DFT results

Compound & Symmetry & Case & measured & Method & Remark & Result \\
\hline
Ba2Ni2In & R-3m & at 1 GPa & - & DFT (PBEsol) & - & change in volume -5.222 % \\
Ta$_{2}$ZrTiN$_{4}$ & P3m1 & - & - & WC & doubtful: it includes the strain energy of another functional's geometry & formation energy -1.6 eV per atom \\
Ba2CrSbO6 & Fm-3m & - & - & r2SCAN meta-GGA & - & lowest optical phonon at the zone centre (negative if imaginary) 133.3 cm⁻¹ \\
SrAgPdGe$_{2}$ & I-4m2 & - & - & DFT (PBEsol) & - & bulk modulus 83 GPa \\
CaMg2NAs & P4/mmm & on the lattice of CaMg2NSb & - & MS2 & doubtful: the gap is so narrow that the bands may be crossed or inverted & computed band gap 0.1 eV \\
ZnCuAg4 & C2/m & - & - & r2SCAN meta-GGA & - & density of states within about 0.2 eV of the Fermi level 0.259 states/eV per atom \\
ordered In$_{0.5}$Al$_{0.5}$N & Pmc2$_{1}$ & (010)-plane biaxial strain: -1.6% & In0.5Al0.5N (alloy, wurtzite, P63mc): optical gap 2.56 eV (film, sputtered on sapphire, degenerate n-type 10^20-10^21 cm-3, Burstein-Moss shifted) & HSE03 & - & computed smallest direct gap 2.357 eV \\
SrZn$_{2}$O$_{3}$ & Immm & - & - & DFT (PBEsol) & - & static dielectric constant 26 \\
AuSeCl & P-1 & - & - & optB86b-vdW & - & volume 26 Å³ per atom \\
TiNbAu & P4/nmm & at a pressure of 4 GPa & - & r2SCAN meta-GGA & - & change in volume -2.361 % \\
TaInS$_{2}$ & P-6m2 & ε = +2.4% along [0001], all other strain components zero & - & r2SCAN meta-GGA & - & phonon-limited resistivity at 300 K 43 μΩ cm \\
Au$_{8}$Sn & I4/mmm & lattice fixed to that of Pt$_{8}$Sn & - & HSE03 & doubtful & density of states within about 0.2 eV of the Fermi level 0.218 states/eV per atom \\